Calculated properties

We ran PET-OMAD-S (machine-learned potential) on monoclinic ordered Hf1.5Zr2.5CN3 in Pm and found that its transverse speed of sound in a polycrystal is 3.893 km/s and its elastic Debye temperature is 563.9 K.

When triclinic ordered HfSnSe0.5S3.5 in P1 is calculated with MACE-MPA-0 (machine-learned potential), the transverse speed of sound in a polycrystal is 2.140 km/s and the elastic Debye temperature is 258.6 K.

When Cd4Te3Se in P-43m is calculated with bond-order (force field), the transverse speed of sound in a polycrystal is 1.739 km/s and the elastic Debye temperature is 181.8 K.

When monoclinic ordered Ta0.75Nb0.25NO in Cm is calculated with MACE-MPA-0 (machine-learned potential), the transverse speed of sound in a polycrystal is 2.918 km/s and the elastic Debye temperature is 406.3 K.

When cubic ordered Al0.75In0.25N in P-43m is calculated with PBEsol, the transverse speed of sound in a polycrystal is 4.604 km/s and the elastic Debye temperature is 674.2 K.

When monoclinic ordered Mg0.2Zn0.2Cd0.6O in Cm is calculated with SevenNet-0 (machine-learned potential), the transverse speed of sound in a polycrystal is 2.164 km/s and the elastic Debye temperature is 294.9 K.

When monoclinic ordered AgInSe0.5S1.5 in C2 is calculated with SevenNet-0 (machine-learned potential), the transverse speed of sound in a polycrystal is 1.529 km/s and the elastic Debye temperature is 173.1 K.

When cubic Y4Ni3PtSb4 in P-43m is calculated with r2SCAN+rVV10, the transverse speed of sound in a polycrystal is 2.776 km/s and the elastic Debye temperature is 329.7 K.

When triclinic ordered Si0.5Ge1.5N2O in P1 is calculated with SevenNet-0+D3(BJ) (machine-learned potential), the transverse speed of sound in a polycrystal is 3.785 km/s and the elastic Debye temperature is 524.3 K.

When tetragonal Fe2Pt8CoNi5 in I-42m is calculated with EAM (force field), the transverse speed of sound in a polycrystal is 1.879 km/s and the elastic Debye temperature is 270.1 K.

When monoclinic Ga5N2Sb2As in C2 is calculated with MACE-MPA-0 (machine-learned potential), the transverse speed of sound in a polycrystal is 2.090 km/s and the elastic Debye temperature is 256.2 K.

We ran PET-MAD-S 1.6+D3(BJ) (machine-learned potential) on Rb8SeS3 in Pm-3m and found that its transverse speed of sound in a polycrystal is 1.561 km/s and its elastic Debye temperature is 153.5 K.

When L12 AgAu3 in Pm-3m is calculated with EAM (force field), the transverse speed of sound in a polycrystal is 1.366 km/s and the elastic Debye temperature is 179.8 K.

When La2In9Ga3 in Cm is calculated with PET-OMat-S (machine-learned potential), the transverse speed of sound in a polycrystal is 1.771 km/s and the elastic Debye temperature is 198.3 K.

When cubic ordered InAs0.25P0.75 in P-43m is calculated with GFN1-xTB (tight binding), the transverse speed of sound in a polycrystal is 2.123 km/s and the elastic Debye temperature is 237.0 K.

We ran PET-OMAD-S (machine-learned potential) on SnGeCSi9 in Cm and found that its transverse speed of sound in a polycrystal is 3.847 km/s and its elastic Debye temperature is 474.9 K.